First-principles data

With r²SCAN, we obtain for a neutral Pt vacancy in RuPtO₄ in I4₁md, #109 (24-site supercell) an average displacement of first-nearest-neighbor atoms away from the defect site of 0.120 Å and a maximum change in position of a host atom of 0.236 Å.